Computed values

1. Cs2BeSiS4 [Fddd, no. 70]: r²SCAN+rVV10 nearest-neighbour Si–S distance 2.12 Å, nearest-neighbour Be–S distance 2.13 Å, nearest-neighbour Cs–S distance 3.56 Å
2. Na3Ce3GeS8 [R-3m, no. 166]: r²SCAN+rVV10 nearest-neighbour Ge–S distance 2.69 Å, nearest-neighbour Ce–S distance 2.75 Å, nearest-neighbour Na–S distance 2.87 Å
3. NiIn2PuO8 [C2/m, no. 12]: r²SCAN+U nearest-neighbour Ni–O distance 1.87 Å, nearest-neighbour Pu–O distance 1.87 Å, nearest-neighbour In–O distance 2.09 Å
4. Cs3Hg2Br5Cl2 [I4/mmm, no. 139]: r²SCAN+rVV10 nearest-neighbour Hg–Cl distance 2.61 Å, nearest-neighbour Hg–Br distance 2.78 Å, nearest-neighbour Cs–Cl distance 3.40 Å, nearest-neighbour Cs–Br distance 3.68 Å
5. RbK2IrH6 [Fm-3m, no. 225]: DFT-r2SCAN nearest-neighbour Ir–H distance 1.67 Å, nearest-neighbour Rb–H distance 2.58 Å, nearest-neighbour K–H distance 3.04 Å
6. Hf2CoGa [P21/m, no. 11]: DFT-r2SCAN nearest-neighbour Co–Ga distance 2.58 Å, nearest-neighbour Hf–Co distance 2.66 Å
7. CuSb2Xe2F16 [P21/c, no. 14]: r²SCAN+rVV10 nearest-neighbour Cu–F distance 1.87 Å, nearest-neighbour Sb–F distance 1.88 Å, nearest-neighbour Xe–F distance 1.94 Å
8. TlHgSbS3 [P21/m, no. 11]: r²SCAN+rVV10 nearest-neighbour Hg–S distance 2.46 Å, nearest-neighbour Sb–S distance 2.47 Å, nearest-neighbour Tl–S distance 3.13 Å
9. Ti6AlSb2 [P-62m, no. 189]: DFT-r2SCAN nearest-neighbour Ti–Al distance 2.54 Å, nearest-neighbour Ti–Sb distance 2.76 Å
10. Sr2MgPd4P3 [P-4m2]: DFT-r2SCAN nearest-neighbour Pd–P distance 2.40 Å, nearest-neighbour Mg–Pd distance 2.57 Å, nearest-neighbour Sr–P distance 3.20 Å
11. Cd2BrCl3 [Pm]: r²SCAN+rVV10 nearest-neighbour Cd–Cl distance 2.64 Å, nearest-neighbour Cd–Br distance 2.75 Å
12. CaYCuS3 [Cmcm, no. 63]: DFT-r2SCAN nearest-neighbour Cu–S distance 2.31 Å, nearest-neighbour Y–S distance 2.72 Å, nearest-neighbour Ca–S distance 2.86 Å
13. BaLaRhO4 [I4mm, no. 107]: DFT-r2SCAN nearest-neighbour Rh–O distance 2.02 Å, nearest-neighbour La–O distance 2.38 Å, nearest-neighbour Ba–O distance 2.54 Å
14. CaMn2Si2C [P4/mmm]: DFT-r2SCAN nearest-neighbour Mn–C distance 2.00 Å, shortest Si–Si distance 2.42 Å, nearest-neighbour Ca–C distance 2.70 Å
15. Ba3Mg4Ge4 [Immm, no. 71]: DFT-r2SCAN shortest Ge–Ge distance 2.64 Å, nearest-neighbour Mg–Ge distance 2.85 Å, nearest-neighbour Ba–Ge distance 3.37 Å
16. C14H14Br2O2Se [P-1, no. 2]: r²SCAN+rVV10 nearest-neighbour C–H distance 1.08 Å, nearest-neighbour C–O distance 1.34 Å, shortest C–C distance 1.38 Å, nearest-neighbour C–Se distance 1.92 Å, nearest-neighbour Se–Br distance 2.60 Å
17. Ca2Rh4InGe3 [P-4m2]: DFT-r2SCAN nearest-neighbour Rh–Ge distance 2.42 Å, nearest-neighbour Rh–In distance 2.60 Å, nearest-neighbour Ca–Rh distance 3.20 Å
18. CoAlGe [P4/nmm, no. 129]: DFT-r2SCAN nearest-neighbour Co–Ge distance 2.44 Å, nearest-neighbour Co–Al distance 2.47 Å
19. YPt2Al3 [C2/m]: DFT-r2SCAN nearest-neighbour Pt–Al distance 2.43 Å, nearest-neighbour Y–Pt distance 3.13 Å, nearest-neighbour Y–Al distance 3.17 Å
20. Tl3Mn2UTe6 [C2/m, no. 12]: r²SCAN+rVV10 nearest-neighbour Mn–Te distance 2.92 Å, nearest-neighbour U–Te distance 3.01 Å, nearest-neighbour Tl–Te distance 3.35 Å
21. Ni2SnSb [Pmmn, no. 59]: DFT-r2SCAN shortest Ni–Ni distance 2.51 Å, nearest-neighbour Ni–Sb distance 2.57 Å, nearest-neighbour Ni–Sn distance 2.62 Å
22. Nb6CoGa2 [P-62m, no. 189]: DFT-r2SCAN nearest-neighbour Nb–Co distance 2.47 Å, nearest-neighbour Nb–Ga distance 2.72 Å
23. BaFeNiP2 [I-4m2]: DFT-r2SCAN nearest-neighbour Fe–P distance 2.25 Å, nearest-neighbour Ni–P distance 2.25 Å, nearest-neighbour Ba–P distance 3.37 Å
24. Mn2Pt5Sn [Pbam, no. 55]: DFT-r2SCAN nearest-neighbour Mn–Pt distance 2.70 Å, nearest-neighbour Pt–Sn distance 2.71 Å